Computed values

AuInSe2 (#121), (105)-oriented surface, top layer Se, then Au and In, from the bulk band edges by hybrid DFT (HSE06) -> electron affinity 3.90 eV
Heusler GdAg2In, (100)-oriented surface, top layer 2 Ag, then GdIn by DFT (r2SCAN) -> work function 4.08 eV